Computed values

1. MgO (space group Fm-3m), Ag on Mg's site, charge 0, spin 1/2, about D4h symmetry, nucleus: Mg with 6 O at 2.09 to 2.13 Å, 2.99 Å from the atom with the most spin, mean of 8 alike: HSE06 ²⁵Mg NQCC 1.72 MHz, EFG asymmetry (Vxx − Vyy)/Vzz 0.23, spin density integrated over the atom's Voronoi cell -0.002 electrons
2. ordered Hf0.5Zr0.5O2 (space group Pc), La_Hf-Mg_Hf, polar orthorhombic phase, Hf and Zr in alternate (001) planes, charge 0, spin 1/2, about C1 symmetry, nucleus: Mg with 6 O at 2.00 to 2.27 Å, part of the defect, 3.09 Å from the atom with the most spin: PBEsol on HSE06 geometries (remark: a lower, rearranged state exists) ²⁵Mg NQCC 8.89 MHz, spin density integrated over the atom's Voronoi cell 0.001 electrons
3. ZnO, Mg_Zn-Sn_Zn, charge +1, spin 1/2, about Cs symmetry, nucleus: Mg with 4 O at 1.94 to 2.02 Å, part of the defect, 3.3 Å from the atom with the most spin: DD-PBE0 on HSE06 geometries (remark: probably depends on the cell's size) ²⁵Mg NQCC 7.80 MHz, spin density integrated over the atom's Voronoi cell 0.006 electrons
4. h-BN (space group P63/mmc), B on N's site next to Mg on B's site, at the measured lattice, charge 0, spin 1/2, about C1 symmetry, nucleus: Mg with 3 N at 1.92 to 2.15 Å, part of the defect, 2.28 Å from the atom with the most spin: PBEsol on HSE06 geometries ²⁵Mg NQCC 18.4 MHz, spin density integrated over the atom's Voronoi cell 0.070 electrons